Calculated properties

We ran HSE06 on r²SCAN+rVV10 geometries on rock salt Zn0.67Mg0.33O with Al on 4.17% of the cation sites and compensating vacancies on 2.08% of the cation sites (stress-free, one quasi-random Zn29Mg16Al2O48 cell) (remark: not checked against measurements) and found that its valence-band maximum relative to that of the wurtzite phase, aligned at the anions is -0.20 eV and its LUMO level relative to the wurtzite phase's LUMO, aligned at the anions is 0.65 eV.